Simulation summary

the decomposition of surface-bound CCHCHCHC(C)CHC to surface-bound CCHC(C)CHCCHC and hydrogen adatom on Ru(10-11) was studied in RPBE//rev-vdW-DF2, where its activation barrier from the adsorbed reactant equals 0.92 eV.
The initial uptake of MoCl5 after the inhibitor (dimethylamino)trimethylsilane (100 Pa; a layer with a one-molecule gap in each cell wherever it stays) on clean Mo(110) compared with amorphous HfO2 with an OH density of 6.7 nm⁻² (precursor at 10 Pa) was studied in transition-state theory on r2SCAN+rVV10 (no better than guessing on published processes) (remark: this method missed its lab check on sticking probabilities; first steps on ideal surfaces, not a film's selectivity; one patch of a glass that a learned potential made; this approach missed its lab check on selectivity; uptake on Mo(110) may be too high), where its log10 of the uptake rate on Mo(110) over that on HfO2 (250 °C) equals 0.0.
[NbOF(OH)2(H2O)2] in water (distorted octahedral, singlet) was studied in ωB97M-V/SMD//B3LYP-D4 with no outer waters, where its intrinsic atomic orbital charge on Nb equals 1.86 e, its intrinsic atomic orbital charge on the F ligand equals -0.59 e, its mean intrinsic atomic orbital charge per hydroxide ligand equals -0.43 e, its intrinsic atomic orbital charge on the oxo ligand equals -0.69 e, its mean intrinsic atomic orbital charge per water ligand equals 0.14 e and its intrinsic atomic orbital charge on the most positive H equals 0.439 e.
Within DFT (r2SCAN), Mg-substituted polar orthorhombic ZrO2 with Mg on 3.12% of cation sites and 1.56% of the O sites vacant to compensate it ((001) film at +3% biaxial strain, one quasi-random Zr31MgO63 cell, single domain, axis 1 the long one and 3 along the polarization as counted from fluorite) (remark: not checked against measurements) is found to have an elastic constant C44 of 68 GPa, an elastic constant C55 of 16 GPa and an elastic constant C66 of 67 GPa.
the reaction NH2* + O* → NH* + OH* on CoSi2(110) was studied in non-spin-polarized r2SCAN+rVV10//rev-vdW-DF2 (remark: the same calculation in rev-vdW-DF2 missed its lab check; these minima needn't be the lowest), where its forward barrier from the local minimum just before the transition state equals 0.801 eV and its reverse barrier from the local minimum just after the transition state equals 0.097 eV.
gaseous Os(OH)2 (name: dihydroxoosmium) was studied in r2SCAN-D4//ωB97X-D3(BJ) (remark: not checked against measurements; a ground state's spin is unsure; not a one-electron transition, so may not be a spectrum's first strong band), where its vertical ionization energy equals 8.17 eV.
Al substituting for Cu at the asymmetric 37° grain boundary (-4 -3 5)/(-1 0 1) in θ-CuAl2 (lowest arrangement found, 1.73 antisite atoms per nm²) was studied in DFT (r2SCAN) (remark: not checked against measurements), where its segregation energy from a substitutional site in bulk CuAl2 (negative if bound) (mean per antisite atom) equals -0.59 eV.
Within PBE0-D3(BJ)//ωB97X-D3(BJ), the product complex of the gas-phase reaction HfCpCl3 + Si(OSiH3)3 → HfCpCl2 + SiCl(OSiH3)3 (doublet; second reactant: a molecular model of an E′ centre, which is a threefold Si with an unpaired electron; surface modeled: silica) (remark: not checked against measurements; strong spin-orbit coupling is left out) is found to have an enthalpy at 298 K relative to the separated reactants of -52.9 kJ/mol.